DFT results

compound, space group, functional, difference between the minimum direct gap and the fundamental gap (HSE06+SOC) [eV]
SnBr2, Pnma, HSE06 with spin-orbit coupling, 0.02
Zr2IBrCl2, P-1, HSE06 with spin-orbit coupling, 0.08
KLaTeS, R-3m, HSE06 with spin-orbit coupling, 0.75
ZnTe, F-43m, HSE06 with spin-orbit coupling, 0.00